formula & symmetry & theory & remark & result \\
\hline
cubic Au(111)/cubic Ba2MgWO6(111) stack & - & r²SCAN+rVV10 & - & shortest film–substrate distance 2.75 angstrom; interface dipole 1.84 eV \\
monoclinic ScTaO4(010)/orthorhombic CaSO4(010) stack & - & r²SCAN+rVV10 with HSE06 band edges & - & valence band discontinuity ΔEv (positive if higher in the film) 0.564 eV; conduction band discontinuity ΔEc (positive if higher in the film) -1.86 eV \\
F-43m ZrCoBi(100) on I-42m Cu2CdSiTe4(001) & - & r²SCAN+rVV10 with HSE06 band edges & - & valence band discontinuity ΔEv (positive if higher in the film) 0.0990 eV; conduction band discontinuity ΔEc (positive if higher in the film) 0.255 eV \\
cubic ZnSe(110)/cubic Mg3NF3(100) stack & - & r²SCAN+rVV10 & - & work of separation 0.451 J/m^2; shortest film–substrate distance 2.12 angstrom; interface dipole 1.64 eV \\
Ni3Mn on amorphous SiO2 & - & DFT (r2SCAN) & a learned potential made the glass & EWF 4.24 eV; vacuum work function of the separated metal slab 4.41 eV; rigid work of separation 0.712 J/m^2 \\
cubic Mo3Al2C(100)/tetragonal HgCdTe2(001) [zincblende (100)] stack & - & r²SCAN+rVV10 & - & shortest film–substrate distance 2.49 angstrom; interface dipole -0.191 eV \\
tetragonal Ba2OTe(001)/monoclinic ZrSe3(001) stack & - & r²SCAN+rVV10 & - & work of separation 0.332 J/m^2; shortest film–substrate distance 3.54 angstrom; interface dipole -0.525 eV \\
tetragonal HfSiS(001)/tetragonal AlInP2(001) [zincblende (100)] & - & r²SCAN+rVV10 with HSE06 band edges & this method failed a lab check: a barrier's change between two metals on one substrate & n-type Schottky barrier height 1.96 eV; p-type Schottky barrier height 0.225 eV \\
P4/mmm NbRu(111) on Pm-3m BaZrO3(100), fit 2 & - & r²SCAN+rVV10 & - & shortest film–substrate distance 2.06 angstrom; interface dipole 0.502 eV \\
BeSb2Si & I-42d & r²SCAN+rVV10 & - & magnetic moment 0.0 μB per atom \\
tetragonal AlGaAs2(100) [zincblende (110)]/cubic InP(110) stack & - & r²SCAN+rVV10 & - & work of separation 1.87 J/m^2; shortest film–substrate distance 2.37 angstrom; interface dipole 0.0686 eV \\
monoclinic MoO2(010)/tetragonal TaTe4(100) stack & - & r²SCAN+rVV10 & - & work of separation 0.349 J/m^2; shortest film–substrate distance 2.64 angstrom; Φ(film) − Φ(substrate) -0.0810 eV \\
cubic ErMg(100)/rhombohedral HgIn(01-12) stack & - & r²SCAN+rVV10 & - & work of separation 2.52 J/m^2; shortest film–substrate distance 3.01 angstrom; Φ(film) − Φ(substrate) -0.869 eV \\
monoclinic CuAl(001)/tetragonal PbTiO3(100) stack & - & r²SCAN+rVV10 & - & shortest film–substrate distance 1.86 angstrom; interface dipole 0.470 eV \\
P4/nmm BaHfN2(001) on I-42d MgGeP2(001) & - & r²SCAN+rVV10 with HSE06 band edges & - & valence band discontinuity ΔEv (positive if higher in the film) -0.922 eV; conduction band discontinuity ΔEc (positive if higher in the film) -0.865 eV \\
cubic YN(100)/tetragonal Cu2ZnSnS4(001) stack & - & r²SCAN+rVV10 with HSE06 band edges & - & valence band discontinuity ΔEv (positive if higher in the film) 0.219 eV; conduction band discontinuity ΔEc (positive if higher in the film) -0.0461 eV \\
hexagonal Pd2Si(10-10)/hexagonal Nb3Se4(10-10) stack & - & r²SCAN+rVV10 & - & shortest film–substrate distance 2.55 angstrom; Φ(film) − Φ(substrate) 1.01 eV \\
trigonal Sm2O2S(0001)/cubic Si(111) stack, coincidence cell 4 & - & r²SCAN+rVV10 & - & shortest film–substrate distance 1.75 angstrom \\
WS2 monolayer supported on NbC(100) & - & r²SCAN+rVV10 with HSE06 band edges & this method failed a lab check: a barrier's change between two contacts, against spectra & n-type Schottky barrier height 0.217 eV; p-type Schottky barrier height 1.85 eV \\
orthorhombic ThS2(001)/hexagonal MoSe2(0001) stack & - & r²SCAN+rVV10 with HSE06 band edges & - & valence band discontinuity ΔEv (positive if higher in the film) 0.139 eV; conduction band discontinuity ΔEc (positive if higher in the film) 0.385 eV \\
GaN channel with an a-Hf0.6La0.4O1.8 dielectric & - & r²SCAN with hybrid band edges & a learned potential made the glass; this method failed a lab check: barrier for electrons & conduction band offset (insulator minus the semiconductor) 1.73 eV \\
hexagonal GaN(10-10)/tetragonal Mg2NF(101) stack & - & r²SCAN+rVV10 with HSE06 band edges & - & valence band discontinuity ΔEv (positive if higher in the film) 0.252 eV; conduction band discontinuity ΔEc (positive if higher in the film) -0.221 eV \\
rhombohedral Fe2O3(0001)/rhombohedral Ga2O3(0001) stack & - & r²SCAN+rVV10 with HSE06 band edges & - & valence band discontinuity ΔEv (positive if higher in the film) 0.837 eV; conduction band discontinuity ΔEc (positive if higher in the film) -0.354 eV \\
Fm-3m Ag(100) on Cmcm Sr2Ta2O7(010), fit 2 & - & r²SCAN+rVV10 & this method failed a lab check: work of separation & work of separation 0.619 J/m^2 \\
cubic Al(110)/orthorhombic BaCu2S2(101) stack & - & r²SCAN+rVV10 & - & shortest film–substrate distance 2.35 angstrom; interface dipole 0.231 eV \\
CuPd(110)/NaTaO3(001) stack & - & r²SCAN+rVV10 & - & interface spacing 1.92 angstrom \\
Pn-3m SiC2N4(110) on P-4m2 Ga2AsP(100) [zincblende (110)] & - & r²SCAN+rVV10 & - & work of separation 0.586 J/m^2; shortest film–substrate distance 2.03 angstrom; interface dipole -0.102 eV \\
R-3m PtCoO2(0001) on I4/mmm Na4OI2(001), fit 2 & - & r²SCAN+rVV10 with HSE06 band edges & this method failed a lab check: a barrier's change between two metals on one substrate & n-type Schottky barrier height 1.05 eV; p-type Schottky barrier height 2.68 eV \\
P42/mnm MgF2(101) on P42/mnm FeF2(101) & - & r²SCAN+rVV10 with HSE06 band edges & - & valence band discontinuity ΔEv (positive if higher in the film) -4.62 eV; conduction band discontinuity ΔEc (positive if higher in the film) 1.30 eV \\
GeI2/GaTe bilayer & - & HSE06 with r²SCAN's spin-orbit shift & - & theoretical bandgap of the bottom layer 2.11 eV; theoretical bandgap of the top layer 2.66 eV \\
P42/mnm TaO2(110) on P42/mbc PdSe(100) & - & r²SCAN+rVV10 & this method failed a lab check: work of separation & work of separation 1.29 J/m^2 \\
antimonene/ZnPS3 bilayer & - & r²SCAN+rVV10 & - & interlayer binding energy 11.8 meV/Å²; interlayer separation 3.73 angstrom; interface dipole 0.0941 eV \\